Simulation summary

Calculations on the strontium lead magnesium sulfide SrPbMgS4 (I-4) with r2SCAN yield an energy of formation of -1.19 eV per atom.
With r²SCAN+rVV10, we obtain for B2S3 (P6_3/m) an energy of formation of -0.46 eV per atom. Experiment gives B2S3 (phase not stated) a formation enthalpy of -0.494 eV/atom (298 K).
With r2SCAN, we obtain for Ti5Ru3 (Im-3m) an energy of formation of -0.59 eV per atom.
Calculations on Na2BaUOS4 (Imm2) with r2SCAN yield an energy of formation of -1.88 eV per atom.